Computed values

formula & system & functional & Bader charge of Ru (ground state) [e] & Bader charge of Ru (with the core hole, counting its charge) [e] \\
\hline
clean Ru(0001) & surface Ru atom (bonded to 9 Ru, and to N of the adsorbate; 0.1 Å above the adsorbate-free surface's top heavy atom) beside intact adsorbed NMe3, at a coverage of 0.99/nm² & r2SCAN on r2SCAN+rVV10 geometries & 0.09 & -0.19 \\
clean RuAl(110) & surface Ru atom (bonded to H, 6 Al and 4 Ru; level with the adsorbate-free surface's top heavy atom) beside intact adsorbed AlEt3, at a coverage of 1.00/nm² & r2SCAN on r2SCAN+rVV10 geometries & -1.72 & -1.55 \\